monoclinic hafnium dioxide, C$_{O}$, O site with 4 Hf ligands, mean bond length 2.20 Å, net spin moment 1 μB when the charge is +1 and 0 μB when it is 0, metastable geometry at charge +1
functional: r2SCAN
remark: one charge is never the lowest (negative U); the spin is unsure; such energies were too low in their lab check
vertical emission energy for radiative electron capture at charge state +1: 1.36 eV
vertical optical transition energy for electron ionization at q = 0: 3.64 eV

beta-trisilicon tetranitride, V$_{N}$-Si$_{N}$ complex, at N sites with 3 Si neighbors (average 1.74 Å) and 3 Si neighbors (average 1.74 Å), spin moment 1 μB in the -1 charge state and 0 μB in the -2 charge state
functional: DD-r2SCAN
remark: one charge is never the lowest (negative U); such values missed their lab check
vertical emission energy for radiative electron capture at charge state -1: 1.88 eV
vertical optical transition energy for electron ionization at q = -2: 3.47 eV
vertical emission energy for radiative hole capture at charge state -2: 3.48 eV
vertical valence-band-to-defect transition energy, initial charge -1: 5.07 eV

4H-carborundum, Cu$_{Si}$, at a hexagonal (h) Si lattice site, total spin moment 1 μB in the -2 charge state and 0 μB in the -3 charge state
functional: HSE06
remark: such energies were too low in their lab check
vertical emission energy for radiative electron capture at charge state -2: 0.12 eV
vertical optical transition energy for electron ionization at q = -3: 0.64 eV
vertical emission energy for radiative hole capture at charge state -3: 2.50 eV
vertical valence-band-to-defect transition energy, initial charge -2: 3.02 eV

diamond cubic Si (Fd-3m), Se on Si's site next to Se on Si's site, net spin 1 μB at charge +1 and 0 μB at charge 0
functional: HISS
remark: depends on the cell's size; such values missed their lab check
vertical emission energy for radiative electron capture at charge state +1: 0.12 eV
vertical optical transition energy for electron ionization at q = 0: 0.14 eV
vertical emission energy for radiative hole capture at charge state 0: 1.27 eV
vertical valence-band-to-defect transition energy, initial charge +1: 1.30 eV

α-quartz silicon dioxide (P3$_2$21), V$_{Si}$, total magnetic moment 0 μB for q = 0 and 1 μB for q = -1, metastable configuration at q = 0
functional: HISS
remark: may be a broken-symmetry spin state; one charge is never the lowest (negative U); such values missed their lab check
vertical emission energy for radiative electron capture at charge state 0: 3.22 eV
vertical optical transition energy for electron ionization at q = -1: 7.16 eV
vertical emission energy for radiative hole capture at charge state -1: 1.82 eV
vertical valence-band-to-defect transition energy, initial charge 0: 5.75 eV